Simulation summary

With r2SCAN, we obtain for CMoNb (space group Fdd2) a net spin moment of 0.00 μB per atom.
With r2SCAN+rVV10, we obtain for γ-Ba$_4$O$_9$Ta$_2$ (space group P6$_3$/m) a net spin moment of 0.00 μB per atom.
Calculations on MgO$_6$Sn$_2$Zn (space group R3) with r2SCAN yield a net spin moment of 0.00 μB per atom.
With HSE06, we obtain for Li$_3$O$_{19}$Ta$_7$ (space group P6$_3$/m) a net spin moment of 0.00 μB per atom.
Calculations on NbGeAs (space group P4/nmm) with PBEsol yield a net spin moment of 0.00 μB per atom.
Calculations on Ga$_4$Rh$_4$Sr$_3$ (space group I$\bar{4}$3m) with r2SCAN yield a net spin moment of 0.00 μB per atom.
Calculations on ordered Ta$_{0.4}$Nb$_{0.6}$ (space group I4/mmm) with r2SCAN yield a net spin moment of 0.00 μB per atom.
With r2SCAN+rVV10, we obtain for ordered Ga$_{0.5}$Al$_{0.5}$Sb (space group P$\bar{4}$m2) a net spin moment of 0.00 μB per atom.
Calculations on Al$_2$Fe$_3$Mn (space group Cmmm) with r2SCAN yield a net spin moment of 1.71 μB per atom.
With r2SCAN, we obtain for Co$_4$Ga$_5$Mn (space group P4/mmm) a net spin moment of 0.00 μB per atom.
With r2SCAN, we obtain for C$_2$N$_3$Ti$_8$ (space group C2/m) a net spin moment of 0.00 μB per atom.
Calculations on Th4C2O (space group C2/m) with r2SCAN (remark: the magnetic order is undecided) yield a net spin moment of 0.00 μB per atom.
With r2SCAN, we obtain for AlSiS (space group R-3m) a net spin moment of 0.00 μB per atom.
Calculations on Mn$_4$O$_{24}$PbSb$_4$Sr$_7$ (space group I$\bar{4}$) with r2SCAN yield a net spin moment of 0.40 μB per atom.
Calculations on HfTi4N6 (space group C2/m) with r2SCAN yield a net spin moment of 0.00 μB per atom.
With r2SCAN, we obtain for K$_2$Na$_5$ (space group R$\bar{3}$m) a net spin moment of 0.00 μB per atom.
With HSE06, we obtain for InO$_8$P$_2$Y (space group I$\bar{4}$m2) a net spin moment of 0.00 μB per atom.
With r2SCAN, we obtain for gadolinium cuprate (space group I4/mmm) a net spin moment of 0.00 μB per atom.
With r2SCAN, we obtain for Nb$_2$RuTa$_3$ (space group C2/m) a net spin moment of 0.00 μB per atom.
With r2SCAN, we obtain for Cd$_7$Dy$_2$ (space group P$\bar{3}$m1) (remark: 4f moments left out) a net spin moment of 0.00 μB per atom.
With r2SCAN+rVV10, we obtain for TlAuBr4 (space group C2/c) a net spin moment of 0.00 μB per atom.
Calculations on GeNi$_6$Pr$_{12}$ (space group Im$\bar{3}$) with r2SCAN (remark: 4f moments left out) yield a net spin moment of 0.00 μB per atom.
With r2SCAN+rVV10, we obtain for InN$_3$Sc$_4$ (space group P6$_3$/mmc) a net spin moment of 0.00 μB per atom.
With r2SCAN+U, we obtain for O$_4$PtV (space group Cmmm) a net spin moment of 0.00 μB per atom.